DFT results

Compound & System & Functional & Principal ¹³C hyperfine value (smallest in size) [MHz] & Principal ¹³C hyperfine value (middle in size) [MHz] & Principal ¹³C hyperfine value (largest in size) [MHz] & Core-polarization part of the isotropic ¹³C hyperfine coupling [MHz] \\
\hline
diamond (C) & nearest-neighbor Al$_{C}$–Al$_{C}$ pair, charge +1, spin 1/2, about Cs symmetry, nucleus: C with 4 C at 1.53 to 1.56 Å, 2.4 Å from the atom with the most spin & HSE06 & 10.9 & 11.2 & 25.0 & -4.86 \\